* SrScS2 in Imma, C2/m order: MS2 (remark: doubtful: it includes the strain energy of another functional's geometry) formation energy -2.01 eV/atom
* InAl4NAs4 in Imm2: DFT (PBEsol) formation energy -0.42 eV/atom
* RhRbS2 in R-3m: WC (remark: doubtful: it includes the strain energy of another functional's geometry) formation energy -0.80 eV/atom
* Rh2Ir2ZrY3 in P4mm: PET-OMAD-S (machine-learned potential) formation energy -0.80 eV/atom
* BiTlCs2Cl6 in Fm-3m: DFT (r2SCAN) formation energy -1.65 eV/atom
* U2NBiTe2 in P-4m2: SOGGA (remark: doubtful: it includes the strain energy of another functional's geometry) formation energy 0.12 eV/atom
* RhTlS2 in R3m: DFT (r2SCAN) formation energy -0.56 eV/atom
* Ba4Ag8SnBiAs6 in I-42m: PET-OMat-S (machine-learned potential) formation energy -0.47 eV/atom
* InRhRuHf in P-43m: DFT (PBEsol) formation energy -0.67 eV/atom
* Mg5Ti2 in R-3m: DFT (r2SCAN) formation energy 0.06 eV/atom
* ZnRu2Mn in Fm-3m: SCAN (remark: not the ground state; doubtful) formation energy -0.05 eV/atom
* VNiO4 in P2/c: DFT (r2SCAN) formation energy -1.86 eV/atom
* Al3NiPt2 in P4/mmm: PET-OMat-S (machine-learned potential) formation energy -0.84 eV/atom
* Al5PtCo2 in I4/mmm: rev-vdW-DF2 formation energy -0.55 eV/atom
* B19 CdMg: DFT (PBEsol) formation energy -0.13 eV/atom [measured: formation enthalpy = -16.3 kJ/mol for CdMg (B19)]
* Cu2AuAsSe4 in P-42m: DFT (PBEsol) formation energy 0.03 eV/atom
* CoLaAs in I4_1md: MACE-MPA-0 (machine-learned potential) formation energy -0.89 eV/atom
* Pt9FeW2 in P4/mmm: r²SCAN-L (remark: doubtful) formation energy -0.12 eV/atom
* CoMoSi in F-43m: PET-OMat-S (machine-learned potential) formation energy -0.20 eV/atom
* Ti5P6 in Cmmm: MACE-MPA-0 (machine-learned potential) formation energy -0.87 eV/atom
* Pd2Au3In2 in C2/m: DFT (PBEsol) formation energy -0.32 eV/atom
* ZnHg2PbTe4 in R3m: LAK (remark: doubtful: it includes the strain energy of another functional's geometry) formation energy -0.20 eV/atom
* Hg5BeTe6 in P3m1: DFT (r2SCAN) formation energy -0.18 eV/atom
* RuSiO4 in Cmmm: WC (remark: doubtful: it includes the strain energy of another functional's geometry) formation energy -1.83 eV/atom
* ScB2YN4 in Pmm2: RPA@r²SCAN formation energy -0.51 eV/atom
* C23H12F3NO6Se4 in P-1: MS-B86bl (remark: doubtful: it includes the strain energy of another functional's geometry) formation energy -0.23 eV/atom
* Ti4N3 in R-3m: DFT (PBEsol) formation energy -1.76 eV/atom
* Cd5Se2Te3 in Immm: PET-OMat-S (machine-learned potential) formation energy -0.35 eV/atom
* ZrMnIr in Imma: DFT (r2SCAN) (remark: doubtful: it includes the strain energy of another functional's geometry) formation energy -0.69 eV/atom
* TaHf2Se4Te2 in C2/m: rev-vdW-DF2 formation energy -0.95 eV/atom
* CuPt6Cr in Fm-3m: DFT (r2SCAN) (remark: doubtful: it includes the strain energy of another functional's geometry) formation energy -0.20 eV/atom
* Pd2Ni2GeSi in P4/mmm: DFT (LDA) (remark: doubtful: it includes the strain energy of another functional's geometry) formation energy -0.35 eV/atom